rhombohedral Li2TaVS6 (R3); PET-OMAD-S (machine-learned potential); atomic volume: 17.6 Å³/atom
spinel Y2CdS4, biaxial ε∥ = -0.5%, (001) plane; DFT-PBEsol; directionally averaged hole effective mass (harmonic mean): 0.485 m0; E(ε) − E(0): 0.281 meV atom⁻¹; direction-averaged in-plane stress σip (positive for tension): -0.367 GPa
monoclinic GaAlSb2 (C2/m), biaxial ε∥ = -2%, (001) plane; DFT-PBE (remark: doubtful: the k-mesh, or the interpolation on it, may be too coarse); density of states within about 0.2 eV of the Fermi energy: 0.352 states/eV per atom; Fermi velocity averaged over the Fermi surface: 9.649 10⁵ m/s
tetragonal GaAl2P3 (I-4m2); DFT-PBEsol; isotropic aggregate VS: 4.034 km/s; elastic Debye temperature θD: 489.2 K
tetragonal Fe3Co2Pd (P4/mmm); revTPSS; density of states within about 0.2 eV of the Fermi energy: 0.628 states/eV per atom; DOS spin polarization near EF: -56.13 %; largest atomic spin magnetic moment: 2.889 Bohr magnetons
orthorhombic Si3Ge5 (Pmm2), biaxial ε∥ = -0.75%, (100) plane; DFT-r2SCAN; atomic volume: 21.4 Å³/atom
W3MoO12 (Pmm2), -0.75% biaxial strain in the (100) plane; HSE06@PBE; calculated electronic band gap: 2.00 eV
monoclinic Ga4Al4N7As (Pm), pressure: 1.5 GPa; DFT-PBE; density of states within about 0.4 eV of the Fermi energy: 0.054 states/eV per atom